DFT results

amorphous gallium-zinc oxide (1:1 Ga:Zn), Ga atom (bonded to 4 O at 1.83 to 1.89 Å) (the 2nd highest in coupling of 3 such), no defects, quench #7
functional: DFT (r2SCAN)
remark: such values missed their lab check; a learned potential made the glass
quadrupole coupling C_Q of ⁷¹Ga: 14.9 MHz
field-gradient asymmetry η: 0.58

GaF3(01-12) with a single extra GaF3 formula unit, reaction Ga* + F* + HBr(g) → GaBr* + HF(g) at the added Ga atom (originally bonded to 6 F), surface unit cell of 2.01 nm²
functional: r2SCAN+rVV10
remark: not checked against measurements
reaction energy of the ligand's uptake: -0.43 eV

interstitial O in amorphous Ga-Zn oxide (Ga:Zn = 2:1), at a site where it rests at charge 0 as a peroxide ion, with O bonded to Ga at 1.89 Å, Ga at 2.00 Å, Zn at 2.45 Å, and O bonded to Zn at 1.97 Å, Ga at 2.07 Å
functional: hybrid DFT (HSE06)
remark: a learned potential made the glass; not checked against measurements, and a related check on crystals missed; a single hole may be bound too weakly; one site in one model
transition level below conduction band (0/-1): 1.06 eV

AlN(10-10) fully covered with Al-OH and N-H groups (one OH per top Al, one H per top N), Ti atom (in C6H18N3Ti; bonded to 3 N, and to O of the surface) of the adsorbed product of the step O-H* + Ti(NMe2)4 → O-Ti(NMe2)3* + HNMe2, 1.08 nm⁻² coverage
functional: HSE06 ΔSCF on r2SCAN+rVV10 geometries
remark: not checked against measurements; the surface is metastable, as it has a lower form; the product may have lower forms; less sure for a transition metal in a compound
core-level Ti 2p3/2 binding-energy shift (relative to Ti bonded to 4 N in gaseous Ti(NMe2)4): 0.54 eV

otherwise H-covered Ge(001)-2×1, reaction SiH2CH3* + H* → SiH2* + CH4(g) (elimination from an adsorbed fragment; the group's CH3 leaves with the other site's H) at the two atoms of one dimer (Ge-SiH2CH3 and Ge-H), 2.56 nm² cell
functional: transition-state theory on rev-vdW-DF2//r2SCAN+rVV10
remark: not checked against measurements
log10 of the rate constant of crossing the barrier in s⁻¹ (from the start of the path, 300 °C): -7.0
log10 of the rate constant of crossing the barrier in s⁻¹ (from the start of the path, 400 °C): -4.1
log10 of the rate constant of crossing the barrier in s⁻¹ (from the start of the path, 500 °C): -1.9

the transition state of the gas-phase protolysis SiBr4 + CH3CH(CH3)OH → SiBr3OCH(CH3)2 + HBr, singlet path
functional: ωB97X-D3(BJ)
magnitude of the imaginary frequency: 145 cm-1
total Hirshfeld charge on the first reactant's atoms: -0.27 e

CH3CCHC* dissociation to CH2CCHC* + H* at the (100) surface of iridium
functional: harmonic transition-state theory on r2SCAN+rVV10//rev-vdW-DF2
remark: the same calculation in rev-vdW-DF2 missed its lab check on barriers
log10 of the forward rate constant in s⁻¹ (200 °C): 6.6
log10 of the forward rate constant in s⁻¹ (300 °C): 7.7
log10 of the forward rate constant in s⁻¹ (400 °C): 8.4
log10 of the backward rate constant in s⁻¹ (300 °C, per site at unit coverages): 4.4

the gas-phase silylation MoH2(EtCp)2 + SiH4 → MoH2(EtCp)(SiH3) + EtCpH, EtCpH: 1-ethylcyclopentadiene
functional: PW6B95-D3(BJ)//ωB97X-D3(BJ)
remark: not checked against measurements; the saddle lies below the separated products; part of the path wasn't followed, so the barrier may be higher
activation enthalpy at 298 K (from separated reactants, singlet path): 170.1 kJ/mol

polar orthorhombic (Pca21) ZrO2 with Sc on 6.25% of the cation sites and H on 3.12% of the anion sites, stress-free, one quasi-random Zr30Sc2O62H2 cell, uniform polarization reversal with the polar and spacer layers swapping roles
functional: r2SCAN+rVV10
remark: not checked against measurements; the band's highest image may be no saddle; another path to the same state is lower
switching barrier: 119.3 meV per formula unit

the reaction HCOOH* → COOH* + H* on Ru(10-15) precovered with 5.9 C2H5 per nm², 1.35 nm² cell
functional: optB88-vdW//rev-vdW-DF2
remark: the same calculation in rev-vdW-DF2 missed its lab check on clean surfaces' barriers; the layer rearranges into a higher form than its reference, and a lower one may exist; the layer has a lower arrangement that the search missed; the search may have missed a lower arrangement of the layer
activation barrier from the adsorbed reactant: 0.79 eV

cubic aluminum phosphide, substitutional Br impurity at the P site, atoms exchanged with reservoirs of the pure elements
functional: r2SCAN with HSE06 band edges
remark: not checked against measurements
formation energy with Fermi level in mid gap: 1.11 eV
most stable charge with Fermi level in mid gap: 2 e

amorphous InGaZnO4 with 6.9 OH per nm², band of the wag of SiH2 bonded to N and O (one mode per cell) at the reacting site before the step O-H* + O-SiH2(NHtBu)* → (O)2SiH2* + tBuNH2 (earlier: SiH2(NHtBu)2 binds at O-H and loses NHtBu as tBuNH2), 1.2 nm² cell
functional: r2SCAN+rVV10
remark: one small patch, and a learned potential made the glass
share of the named motion in the band: 77 %

amorphous SiO2 network averaging 1/6 OH group per Si atom (model stoichiometry Si36O75H6), reaction Si-O + HBr → Si-Br + H-O of one molecule with one Si-O bond, single 1.63 Å bond picked for low TS energy, attacked Si 4-fold coordinated by O, leaving O 2-fold coordinated by Si, bond angle at that O 136°
functional: r2SCAN+rVV10
remark: not checked against measurements; the glass is a bond-switching model
energy of the molecule beside the bond before it reacts (relative to the free gas and the empty glass): -0.24 eV

wurtzite gallium nitride (P63mc), interstitial Ta, M_tot = 0 μ_B at q = +3, M_tot = 1 μ_B at q = +2
functional: DFT (r2SCAN)
remark: the same atoms are lower as another defect; such barriers missed their lab check, and real ones can be far lower
classical capture barrier from the configuration-coordinate curves (hole capture at charge +2): 0.87 eV

CH2CN(a) → CHCN(a) + H(a) on the Al-terminated (100) face of NiAl
functional: optB88-vdW//rev-vdW-DF2
remark: the same calculation in rev-vdW-DF2 missed its lab check
activation barrier from the adsorbed reactant: 1.65 eV

α-quartz germania (P3121), Al–F complex (Al_Ge–F_O), charge +1, spin 1/2, about C1 symmetry, nucleus: Ge with 4 O at 1.72 to 1.84 Å, 1.84 Å from the atom with the most spin
functional: r2SCAN on HSE06 geometries
remark: HSE06, which gave the structure, may spread the hole too far; the isotropic part lacks core polarization
isotropic ⁷³Ge hyperfine coupling a: 11.2 MHz
axial ⁷³Ge hyperfine coupling b (A∥ = a + 2b): 0.35 MHz

In-Ga-Zn oxide (amorphous, 1:1:2 metal atomic ratio), Ga atom (neighbours O at 1.82, 1.85 and 1.86 Å; H at 1.65 Å; nearest metal Ga at 3.01 Å; 1.65 Å from the defect) at an O vacancy holding one H (charge +1; as H on metal; the missing O was bonded to 1 Ga and 2 Zn; nearest metals Ga at 1.9 Å, Zn at 1.9 Å, Zn at 2.5 Å, Ga at 3.3 Å and Zn at 3.4 Å)
functional: HSE06 on r2SCAN geometries
remark: such values missed their lab check; a learned potential made the glass
quadrupole coupling C_Q of ⁷¹Ga: -9.5 MHz
field-gradient asymmetry η: 0.26

orthorhombic titanium disilicide (Fddd), unsupported (001) film with a thickness of 2.98 nm, made, a < b < c, 14 atomic layers thick, ordered N adlayer on the top surface at 5.1 atoms/nm²
functional: PBEsol on rescaled r2SCAN geometries
remark: functionals differ widely on its moments
density of states at the Fermi level (per atom of the conductor): 0.442 states/(eV atom)

anatase TiO2 with 1 Be for Ti and 2 Sb for Ti in 16 formula units, lowest arrangement found, stress-free, space group P1
functional: DFT (LDA)
remark: not checked against measurements
theoretical band gap: 2.34 eV

gas-phase abstraction Pt(CH3)2(cod) + O → Pt(cyclo[CH2CH2CHCHCH2CHCHCH])(CH3)2 + OH, cod: 1,5-cyclooctadiene
functional: transition-state theory with Eckart tunneling on PW6B95-D3(BJ)//ωB97X-D3(BJ)
remark: not checked against measurements; overstated, as the saddle lies below the reactants
log10 of the rate constant in cm³ molecule⁻¹ s⁻¹ (100 °C, high-pressure limit): -9.3
log10 of the rate constant in cm³ molecule⁻¹ s⁻¹ (200 °C, high-pressure limit): -9.2
log10 of the rate constant in cm³ molecule⁻¹ s⁻¹ (300 °C, high-pressure limit): -9.3
log10 of the rate constant in cm³ molecule⁻¹ s⁻¹ (400 °C, high-pressure limit): -9.5

N vacancy near the interface of SiO2 on Si3N4 (model 2), 2.2 Å from interface 2 in a-Si3N4, coordinated by 3 Si
functional: HISS
remark: one site in one model; the same calculation in HSE06 missed its lab check
effective correlation energy U (charge 0): -0.41 eV
effective correlation energy U (charge -1): 1.86 eV

cubic indium phosphide (F-43m), In recoil, one 15.7 eV recoil event along [0.27 -0.77 1] in a 144-atom cell at 0 K, 4-fold coordinated by P, launched 48° from the vector to a bonded neighbour, initial line of flight passing 1.0 Å from the In atom 4.0 Å ahead
functional: r2SCAN molecular dynamics
time of the highest potential energy: 195.7 fs
distance of the struck atom from its site (at the highest potential energy): 4.15 Å
closest In-In approach in the cell: 2.24 Å
closest In-P approach in the cell: 2.15 Å
closest P-P approach in the cell: 2.95 Å

(101) surface of α-cristobalite SiO2 with 4.9 Q³ silanols/nm², band of the O-H stretch of weakly hydrogen-bonded OH bonded to Si (the higher in wavenumber of 2 such; 3 modes per cell) at the reacting site before the step Al-O-H* + HfCl4 → Al-O-HfCl3* + HCl (earlier: AlMe3 monomer binds at O-H and loses Me as CH4, then H2O replaces the grafted group's Me with OH, releasing CH4 (twice)), 1.6 nm² supercell
functional: r2SCAN+rVV10
mean length of the stretching bonds: 0.964 Å
Cartesian force constant between the bond's two atoms (along the bond): 49.0 eV/Å²
hydrogen-bond length from H to O: 2.52 Å

Al/Cu-terminated η2-CuAl(001) (axes b < c < a) with adsorbed cyclo[CHCHCHCHCHCHCHCH]
functional: RPBE//rev-vdW-DF2
remark: the same calculation in rev-vdW-DF2 missed its lab check
adsorption energy (negative if bound): -1.18 eV
formation energy (against CH4(g) and H2(g)): 10.32 eV